Simulation summary

Experiment gives InSb (F-43m) a Knoop hardness of 223 kgf/mm² (zincblende, 300 K), a longitudinal speed of sound of 3.7 km/s, a transverse speed of sound of 1.91 km/s (293 K) and a Debye temperature of 207 K. We ran PET-OMat-S (machine-learned potential) on indium antimonide-I and found that its Vickers hardness (empirical estimate) is 2.474 GPa, its longitudinal speed of sound in a polycrystal is 3.320 km/s, its transverse speed of sound in a polycrystal is 1.745 km/s and its elastic Debye temperature is 175.1 K.